Computed values

HSE gives the Hf_La–v_O pair in hexagonal lanthanum oxide (ground-state structure at each charge state q) (remark: the supercell may bias an open shell's anisotropy; a charge isn't stable at this strain; not checked against measurements) a transition level above the valence band top at +2% biaxial strain in the (001) plane (+3/+2) of 4.088 eV.
HSE gives the Ga_Hf–W_Hf pair in HZO (HfZrO4) (#7) (ordered alloy, ground-state structure in each charge state) (remark: the supercell may bias an open shell's anisotropy; it may have changed its form; not checked against measurements) a transition level above the valence band top at +2% biaxial strain in the (001) plane (0/-1) of 3.909 eV.